Within HSE06 at r²SCAN's lattice, the Al–O complex (Al(Ga)–Oᵢ) in InGaZnO₄ (space group P2/m) (Ga and Zn ordered in rows, charge +2, C1 symmetry, local vibrational mode: the highest of 5) (remark: its lab check passed, but had no case like this) is found to have a harmonic vibrational frequency of 1012 cm^-1.

gaseous TaF(OH)⁻ (triplet, anion of: fluoro(hydroxo)tantalum) was studied in ωB97X-D3(BJ) (remark: a ground state's spin is unsure), where its E_ZPE equals 0.364 eV, its minimum harmonic frequency ω_min equals 52 cm^-1 and its max. harmonic vib. freq. equals 4072 cm^-1.

the gas-phase dissociation ZnH(NMe2) → ZnH + NMe2 was studied in ωB97M-V//ωB97X-D3(BJ) (remark: not checked against measurements), where its BDE(0 K) equals 2.95 eV.

the initially bare monoclinic HfO₂ (1̄11) surface after exchanging 0.8 O nm⁻² for 2 Cl apiece (1.31 nm² surface cell) was studied in HSE06//r²SCAN+rVV10, where its HOMO level of the slab relative to vacuum equals -7.83 eV and its E_LUMO − E_vac of the slab equals -2.27 eV.

Within optB88-vdW//rev-vdW-DF2, C5H6(ad) → C5H5(ad) + H(ad) on the (321) facet of Mo (remark: the same calculation in rev-vdW-DF2 missed its lab check) is found to have a forward activation barrier from the adsorbed reactant of 0.35 eV and an energy of the activated complex relative to the reactant in the gas phase of -2.13 eV.

One N2 molecule in a-SiOC (9 at.% C, H-free, Si₄₂C₁₀O₆₄ supercell) (at the bottleneck of one simulation cell, within a ring of 6 Si, 1 C and 5 O, centered 1.73 Å from the nearest atom of the unperturbed glass, shortest contact N···O 2.29 Å) was studied in rev-vdW-DF2 on r²SCAN+rVV10 geometries (remark: not checked against measurements; the glass is a bond-switching model; for the intact gas, which may also react with the glass), where its E_a for permeation (highest transition state on the easiest route through the glass vs. the free gas) equals 2.89 eV and its bottleneck energy of the easiest diffusion path through the glass, relative to the most stable site equals 3.20 eV.

Within r²SCAN-D4//PBE0-D3(BJ), the gas-phase reaction B(NMe2)2(OiPr) → B(NMe2)2 + OiPr (remark: not checked against measurements) is found to have a ΔH_diss(298 K) of the bond of 499.5 kJ mol⁻¹.

an N dangling bond bonded to two Si, close to the interface of Si₃N₄ on (001) Si (1.6 Å into the amorphous Si3N4 from interface 2, total charge 0, reaction: N• + H2 → N-H + H) was studied in HISS (remark: one path at one site in one model; the bonds that change differ from those named; the released atom ends up bonded, not free; a carrier stays in the bands, so the reacting atoms have another charge; not checked against measurements), where its energy barrier from the initial state to the transition state equals 0.37 eV, its E_TS − E_FS equals 0.68 eV and its reaction energy equals -0.31 eV.

An In atom (bonded to 5 O at 2.11 to 2.21 Å) in non-crystalline In–Ga–Zn oxide with [In]:[Ga]:[Zn] = 10:1:1 (defect-free, melt-quenched sample 4) was studied in r2SCAN (remark: such values missed their lab check, which had only other elements; a learned potential made the glass; the sign means little, as η is near 1), where its ¹¹⁵In NQCC (C_Q) equals -247 MHz and its EFG tensor asymmetry equals 0.99.

Within PBEsol + Boltzmann transport, rough Cu(100) (fcc, 0.75 ML self-adatoms, random lattice sites) (averaged over 2 configurations, surface cell area 102 Å²) (remark: the same calculation in r2SCAN missed its lab check) is found to have a non-specularity 1 − p of electron scattering (0 if specular) of 0.433 and a surface-scattering contribution to the resistivity–thickness product per surface, thick-film limit of 4.96 μΩ cm nm.

Within r²SCAN+rVV10, the reaction HF(g) → HF(surface, split or whole) on initially clean, siloxane-terminated α-quartz SiO₂(0001) surface after adsorption of 0.7 HF molecules per nm² (1.44 nm² surface cell) (remark: not checked against measurements; a rebuilt layer, which a real surface needn't reach) is found to have an integral reaction energy at this coverage, averaged from zero coverage of -1.40 eV.

Within PBEsol on r²SCAN geometries, Ir-for-Ru substitution in amorphous Ru₇₂B₂₈ (average over sites) (remark: not checked against measurements; a learned potential made the glass) is found to have a substitution energy relative to bulk Ir and bulk Ru of -0.09 eV.

The reaction La* + 3 F* + 3 SiBr4(g) → La vacancy + LaBr3(g) + 3 SiFBr3(g) at a top La atom (originally bonded to 9 F) on LaF₃ (0001) (1.33 nm² surface cell) was studied in RPBE//r²SCAN+rVV10 (remark: r2SCAN+rVV10 missed its lab check on which materials etch), where its ΔE_rxn per atom removed (overall reaction) equals 1.87 eV.

Within B2GP-PLYP-D3(BJ)//ωB97X-D3(BJ), the gas-phase dissociative ionization e⁻ + HfEt(NMe2) → HfEt⁺ (rearranged) + NMe2 + 2 e⁻ (remark: not checked against measurements; the spin-orbit correction may lower a closed shell slightly too much) is found to have a 0 K thermochemical limit for the reaction of 10.38 eV.

Within r²SCAN-D4/SMD//B3LYP-D4 with 12 explicit outer waters, [Au(NH₃)₂(H₂O)₂]³⁺(aq) ⇌ [Au(NH₃)₂(OH)(H₂O)]²⁺(aq) + H⁺(aq) (remark: the same calculation in ωB97M-V/SMD missed its lab check; the method's mean absolute error on like measurements is 2.6 log units; a structure keeps a stray imaginary mode) is found to have an acid ionization constant (pK_a) at 25 °C of -2.8.

the reaction Al(N(CH3)2)(MeCp)* → Al(MeCp)* + N(CH3)2* on Al/Sc-terminated Al3Sc(111) was studied in rev-vdW-DF2 (remark: this method missed its lab check), where its forward activation barrier from the adsorbed reactant equals 0.68 eV.